First-principles data

PW91 run on GaNaO2 (P63/mmc, hexagonal) finished: computed band gap E_g = 1.25 eV
PBEsol run on Ga2AlP3 (I-4m2), on the lattice of Ga2AlAs3 finished: computed band gap E_g = 1.20 eV
SCAN run on SnZnSc2O6 (P-6m2, hexagonal), at 8 GPa finished: computed band gap E_g = 0.51 eV
TPSS run on RuMo (P-6m2, hexagonal) finished: computed band gap E_g = 0.00 eV [observed: Mo0.5Ru0.5 (alloy): band gap = 0 eV (a metal, no gap)]